Simulation summary

tetragonal AgCo₆Ni in P4/mmm by HSE06 (remark: doubtful: the cell isn't fully relaxed) → electronic density of states near the Fermi level (within about 0.2 eV) 0.305 states/eV per atom, degree of spin polarisation around E_F -35.98 %, maximum spin magnetic moment on a single atom 2.173 μB
monoclinic VSr₂O₃ in C2/m by HISS (remark: doubtful) → directionally averaged hole effective mass (harmonic mean) 3.176 m_e
rhombohedral Cd₆S₅Se in R3m by BLYP+D3(BJ) → effective mass of electrons 0.11 m_e
In2Al3AsP4 in R3m by r2SCAN → directionally averaged hole effective mass (harmonic mean) 0.297 m_e
Al2TeSe in P-6m2 by PET-OMat-S+D3(BJ) (machine-learned potential) → incompressibility 28 GPa
cubic perovskite MnKCl₃, -1% (111) biaxial strain by PBEsol+DMFT → theoretical band gap 4.30 eV
TlNO2 in P3121, +2.4% biaxial strain in the (0001) plane by HSE06 → mean atomic volume 18.0 Å³/atom
triclinic ZnAg₂Br₂I₂ in P1 by MVS → theoretical band gap 3.14 eV
HfZr3S6Se2 in R-3m by HSE06 → theoretical band gap 0.95 eV
GdH3 in P63/mmc, -1% biaxial strain in the (0001) plane by PBEsol+SOC → net magnetic moment μ 1.74 Bohr magnetons per atom
monoclinic Sn₂H₄O₂SSe in Pc by r2SCAN → directionally averaged hole effective mass (harmonic mean) 1.312 m_e
YInHf2O7 in Imma, on the lattice of YInIr2O7 by PBEsol → Debye temperature from elastic constants 484.4 K
tetragonal SnAu₂Sb in P4/mmm, -1.6% uniaxial strain parallel to [110] by r2SCAN → mean atomic volume 22.9 Å³/atom
cubic TaRb₃Te₄ in I4̄3m, +2.4% (001) biaxial strain by PBEsol → mean atomic volume 43.1 Å³/atom
rhombohedral NbAl₂Hf₂N₅ in R3̄m by optB86b-vdW → electronic density of states near the Fermi level (within about 0.2 eV) 0.176 states/eV per atom
monoclinic H₃PO₄ in Cm, at 2 GPa by rev-vdW-DF2 → effective mass of electrons 0.49 m_e